Calculated properties

A (10-10) thin film of Be$_3$N$_2$ (about 7 Å thick, with Zn for the outermost Be) was studied in LDA, where its EA equals 3.0 eV.
Within PBEsol, a (110)-oriented surface of MgNi$_2$H$_3$ (Cmce) (9.9 Å film) is found to have a surface formation energy of 1.2 J/m2.
The neutral Cu vacancy in BaCu$_2$Sb$_2$Se$_6$ (P-1) (33-atom cell, from the pure elements) was studied in HSE06 (remark: doubtful: it includes the strain energy of another functional's geometry), where its E$_{form}$ equals 1.1 eV.
An Y-on-Ru substitution in C54 RuAl$_2$ (1 in 8) was studied in r2SCAN, where its lattice parameter a equals 4.820 Å, its b-axis lattice constant equals 8.185 Å, its c equals 8.889 Å, its average distance from the dopant site to its 10 nearest neighbors equals 2.827 Å and its lattice volume change on a per-atom basis equals 6.316 %.